Ir2LaGeP (space group P4/nmm), point defect V_Ir (q = 0) (5-fold site), 30-atom supercell, elemental reference states / DFT-PBEsol / E_form 1.24 eV
Ni2Si (space group Pmmn), point defect Si_Ni (q = 0) (13-fold site), Si-rich limit, 36-atom supercell / DFT (r2SCAN) / E_form 1.06 eV
GaInS2 (space group P63mc), point defect Ga_In (q = 0), 32-atom supercell, elemental reference states / DFT (r2SCAN) (remark: doubtful: it includes the strain energy of another functional's geometry) / E_form -0.31 eV
Ga2Al3BAs6 (space group Cm), neutral Ga interstitial, 72-atom cell, from the pure elements / PET-OMat-S (machine-learned potential) / E_form 1.18 eV
Al4NAs3 (space group C2), point defect V_As (q = 0) (site 1 of 2), 48-atom supercell, elemental reference states / DFT-PBEsol / E_form 1.30 eV
MnIrO4 (space group I41md), point defect O_i (q = 0), 24-atom supercell, elemental reference states / DFT (r2SCAN) / E_form 3.12 eV
Sn3SiGe4 (space group Amm2), point defect Si_Ge (q = 0) (site 2 of 3), 32-atom supercell, elemental reference states / DFT (r2SCAN) / E_form 0.11 eV
CaCu4In (space group F-43m), neutral Ca-on-In antisite, 24-atom cell, from the pure elements / vdW-DF-C09 (remark: doubtful: it includes the strain energy of another functional's geometry) / E_form 0.64 eV
SnCdAg2S2Se2 (space group C2), point defect Sn_i (q = 0), 32-atom supercell, elemental reference states / TPSS (remark: doubtful: it includes the strain energy of another functional's geometry) / E_form 0.84 eV
Nb2AlScO8 (space group Cm), point defect Al_Nb (q = 0) (5-fold site), 36-atom supercell, elemental reference states / DFT-PBEsol / E_form 4.85 eV
AlIn7As3Sb5 (space group P3m1), point defect Al_i (q = 0), 48-atom supercell, elemental reference states / PET-OMat-S (machine-learned potential) / E_form 1.40 eV
Cu3AgSr2Sb4 (space group P-4m2), point defect V_Cu (q = 0) (4-fold site), 30-atom supercell, elemental reference states / hybrid DFT (HSE06) (remark: doubtful: it includes the strain energy of another functional's geometry) / E_form 0.71 eV
Cd5MgTe6 (space group P2), point defect Cd_Te (q = 0) (next to 4 Cd), 24-atom supercell, elemental reference states / DFT-PBEsol / E_form 2.69 eV
Zn5S2SeTe2 (space group Cm), neutral S vacancy (site 1 of 2), 30-atom cell, from the pure elements / DFT (r2SCAN) / E_form 3.94 eV
Ga4Pd2RuCa (space group R-3m), point defect V_Ca (q = 0), 32-atom supercell, elemental reference states / TM (remark: doubtful: it includes the strain energy of another functional's geometry) / E_form 3.28 eV
Li3Cs3As2 (space group R-3m), point defect V_Cs (q = 0) (18-fold site), 32-atom supercell, elemental reference states / PBEsol+D3(BJ) (remark: doubtful: it includes the strain energy of another functional's geometry) / E_form 2.08 eV